Calculations on HgSnSe (Cmme) with r2SCAN+rVV10 yield an ε<sub>1</sub> at 633 nm of 13 and an ε″(633 nm) of 32. Calculations on tetragonal zirconium titanium arsenide (Zr<sub>2</sub>TiAs<sub>2</sub>) (P4/mbm) with r²SCAN yield an ε<sub>1</sub> at 633 nm of 3.7 and an ε″(633 nm) of 16.